Simulation summary

Q: What does vdW-DF give for V3S2Te4 (space group P3m1) (same cell size and shape as Nb3S2Te4)?
A: The density of states N(E) averaged over approximately EF ± 0.2 eV is 0.374 states/eV per atom, the near-EF spin polarization is 47.01 % and the largest atomic spin magnetic moment is 1.378 μB.

Task: estimate the HSE06 result for TaSrO2 (space group C2/m).
Answer: density of states N(E) averaged over approximately EF ± 0.2 eV 0.351 states/eV per atom and avg. Fermi velocity vF 5.380 10⁵ m/s

Task: estimate the PBEsol result for AlNiRhMn (space group Pmmm).
Answer: density of states N(E) averaged over approximately EF ± 0.2 eV 0.390 states/eV per atom, avg. Fermi velocity vF 4.593 10⁵ m/s, near-EF spin polarization 9.48 %, largest atomic spin magnetic moment 3.475 μB, magnetocrystalline anisotropy energy (positive for an easy axis) -0.092 meV atom⁻¹ and MCA energy density (+ easy axis, − easy plane) -1.165 MJ/m³

Q: What does SCAN give for Cd2Ta3 (space group I4/mmm)?
A: The density of states N(E) averaged over approximately EF ± 0.2 eV is 0.455 states/eV per atom.

Task: estimate the r2SCAN result for HfCoGa2 (space group Cmcm) (-1% biaxial strain in the (100) plane).
Answer: density of states N(E) averaged over approximately EF ± 0.2 eV 0.430 states/eV per atom, strain-induced change in total energy 2.226 meV atom⁻¹ and mean biaxial stress (tension positive) -2.425 GPa

Q: What does rMS-RPBEl give for CaScSb2 (space group I4/mmm) (+3.6% biaxial strain in the (001) plane, other dimensions held)?
A: The density of states N(E) averaged over approximately EF ± 0.2 eV is 0.673 states/eV per atom.

Q: What does r2SCAN give for RuCo4Ir3 (space group Cm)?
A: The density of states N(E) averaged over approximately EF ± 0.2 eV is 1.173 states/eV per atom, the near-EF spin polarization is -22.51 % and the largest atomic spin magnetic moment is 2.120 μB.

Task: estimate the r2SCAN result for YZnSn (space group P63/mmc) (+0.5% biaxial strain in the (0001) plane).
Answer: density of states N(E) averaged over approximately EF ± 0.2 eV 0.439 states/eV per atom, strain-induced change in total energy 0.517 meV atom⁻¹ and mean biaxial stress (tension positive) 0.579 GPa

Q: What does r2SCAN give for Pd2B (space group P63/mmc)?
A: The density of states N(E) averaged over approximately EF ± 0.2 eV is 0.484 states/eV per atom.

Task: estimate the HSE06 result for NbSrS3 (space group Pm-3m).
Answer: density of states N(E) averaged over approximately EF ± 0.2 eV 0.230 states/eV per atom

Q: What does LDA give for Ni3S4 (space group C2/m) (same cell size and shape as Ni3Se4)?
A: The density of states N(E) averaged over approximately EF ± 0.2 eV is 0.639 states/eV per atom.

Task: estimate the rSCAN result for Ru2TaP2 (space group P-3m1) (same cell size and shape as TaNi2P2).
Answer: density of states N(E) averaged over approximately EF ± 0.2 eV 0.564 states/eV per atom

Q: What does rev-vdW-DF2 give for OsLa5Se4 (space group I4/m)?
A: The density of states N(E) averaged over approximately EF ± 0.2 eV is 0.793 states/eV per atom.

Task: estimate the MS-PBEl result for Cu2AgBa (space group R-3m).
Answer: density of states N(E) averaged over approximately EF ± 0.2 eV 0.427 states/eV per atom and avg. Fermi velocity vF 5.543 10⁵ m/s

Task: estimate the optPBE-vdW result for Ti4Cr3 (space group I4/mmm).
Answer: density of states N(E) averaged over approximately EF ± 0.2 eV 1.626 states/eV per atom

Task: estimate the r2SCAN result for MgAuNb (space group P63/mmc).
Answer: density of states N(E) averaged over approximately EF ± 0.2 eV 0.766 states/eV per atom, GH 30.96 GPa, Hill-averaged Young's modulus 85.96 GPa, elastic stiffness c11 176.1 GPa, elastic stiffness c12 115.1 GPa and elastic stiffness c13 81.10 GPa